Task: estimate the DFT-PBEsol result for Mo_Si in c-elemental silicon (substitution level 1/54).
Answer: energy of substitution 3.2 eV